LiBiOSe [P4/nmm, tetragonal], -2.25% (001) biaxial strain, out-of-plane dimension fixed by DFT-HSE06 -> computed lowest direct band-gap energy E_dir 2.402 eV